Computed values

crystal	space group	case	theory	remark	result	experiment
TbBiSe3	R3m, rhombohedral	-	HSE06	4f levels left out	calculated minimum direct band gap 1.71 eV	-
TiSnSb	Fddd	-	r2SCAN	with spin-orbit coupling	energy above the convex hull of competing phases 51 meV per atom	-
PdGeS	Pca21, orthorhombic	-	r2SCAN	-	atomic volume 17.3 Å^3/atom	-
NbMo4 (111) surface	C2/m, monoclinic	-	r2SCAN	-	work function Φ 4.49 eV	-
YSn2	Cmmm, orthorhombic	-	r²SCAN, from the optical spectrum	-	Drude plasma frequency 3.66 eV	-
CdPb2Bi2	I4/mmm	-	r²SCAN+rVV10	-	calculated energy gap 0.00 eV	-
Zr3O	Cmmm	(021) surface	r2SCAN	-	surface energy γ 1.90 J/m2	-
B2 ZrZn (210) surface	-	-	r²SCAN+rVV10	-	surface energy γ 2.22 J/m2	-
anatase-type zirconium dioxide	I41/amd, tetragonal	-	HSE06, of the electrons alone, at long wavelengths	-	birefringence magnitude 0.027; refractive index (RI) 1.963	ZrO2 (baddeleyite, P21/c): size of the birefringence 0.07 (single crystal, at 589 nm); ZrO2 (cubic, Fm-3m): refractive index 2.17
ZrSeS	P3m1	-	Boltzmann equation in r²SCAN+D4	-	relative coherence contribution to the lattice thermal conductivity at 300 K (BTE, r2SCAN) 0.86 %; directionally averaged lattice thermal conductivity κ_L at 300 K from the r2SCAN phonon BTE 8.61 W/(m K); r2SCAN+vdW average phonon linewidth-to-frequency ratio at 300 K 2.5 %; minimum over directions of the lattice thermal conductivity κ_l at 300 K from r2SCAN Boltzmann transport 1.92 W/(m K); r2SCAN+rVV10 anisotropy ratio (max/min) of the lattice thermal conductivity at 300 K 6.21	-
Heusler Pd2MnSb	-	-	r2SCAN	-	ratio of the second-largest to the largest principal plasma energy 1; α_sol (flat surface) 45 %; visible light transmission (VLT) at 10 nm film thickness 29 %; localized surface plasmon resonance quality factor −ε_1/ε_2 at 633 nm 0.00; 633 nm reflectivity 44 %; ΔR between polarizations at 633 nm 0 points	-
MnFe5Ge3	P-31m, trigonal	-	r2SCAN	-	atomic volume 12.6 Å^3/atom	-
gadolinium tantalate (GdTaO4)	P2/c, monoclinic	-	r2SCAN	-	bulk modulus 159 GPa	-
TiMn2Al5	I4/mmm, tetragonal	-	r2SCAN	-	site magnetic moment (max.) 2.91 μB; net magnetization 0.56 T; magnitude of the spin polarisation of the Fermi-level density of states 48 %; magnetic energy difference ΔE = E_other − E_FM (lowest-energy other order) 17 meV per magnetic atom	-
AgCuHgSiSe4 (103) surface	I-4, tetragonal	-	r2SCAN	-	surface energy γ 0.34 J/m2	-
Ca5Se4S	I-4m2, tetragonal	-	HSEsol	-	magnetic moment per atom 0.00 μB per atom	-
Ba2CeAg2S5	C2/m	-	r²SCAN+rVV10	-	E_form -1.70 eV/atom	-
VRu4Ga3	I4/mmm	-	r2SCAN	-	lowest principal resistivity ρ_min at 300 K (phonon scattering only) 17.87 micro-ohm cm	-
MgSc2S3	C2/m	spin-orbit: if heavy	r2SCAN	-	electrical resistivity of a square nanowire 8 nm wide at 300 K (r2SCAN, with any SOC correction) 62.7 micro-ohm cm	-
Ho2Mg3Ni2	Cmmm	(101) surface, no spin	r2SCAN	-	surface energy γ 1.04 J/m2	-
YV3O9	P21/m, monoclinic	-	HSE06	-	magnetic moment per atom 0.00 μB per atom	-
Zn2AsI	I-42d	temperature: 300	PBEsol	-	c-axis lattice thermal conductivity at 300 K (BTE, PBEsol) 1.51 W/(m K)	-
RbIr4Sb12	Im-3, cubic	-	r2SCAN	-	magnetic moment per atom 0.00 μB per atom	-
CaCu3Fe2Sb2O12 (100) surface	Pn-3, cubic	-	r²SCAN+U+rVV10	-	surface energy γ 1.65 J/m2	-